According to PBEsol, NiCoRuSi2 (space group Pmma) (remark: doubtful: the cell and its end members may not have kept one structure) has an E_mix (ref. NiCo2Si2 and NiRu2Si2, both Pmma) of -27.85 meV/atom.